With RPA@r2SCAN, we obtain for Si2SO3 (space group C2) an enthalpy of mixing ΔH_mix from the I-42d end members SiS2 and SiO2 of 58.70 meV atom⁻¹.
Calculations on Si2S3O (space group C2) with BLYP (remark: doubtful: it includes the strain energy of another functional's geometry) yield an enthalpy of mixing ΔH_mix from the I-42d end members SiS2 and SiO2 of 69.31 meV atom⁻¹.